Simulation summary

With r2SCAN+rVV10, we obtain for SrCa4 [P6_3/mmc] a mass density of 1.82 g/cm3 and a cohesive energy E_c of 2.14 eV atom⁻¹.